Simulation summary

Cu2 Ga2 Y1 [#129] by DFT (r2SCAN) → volume 16.8 Å³/atom
Cu8 Pt2 Rh1 [#12] by DFT (r2SCAN) → volume 12.5 Å³/atom
YNpH4 [P4/mmm] by vdW-DF2 → volume 12.8 Å³/atom
Nb1 S11 Se1 Ta3 [#6] by r2SCAN+D3(BJ) → volume 18.9 Å³/atom